{"formula": "rhombohedral LaAlO3", "sg": "R-3c", "case": "Si on Al's site, in the growth that favours it most", "xc": "r2SCAN with HSE06 band edges", "remark": "further charges may be stable", "formation energy with Fermi level in mid gap [eV]": -0.30}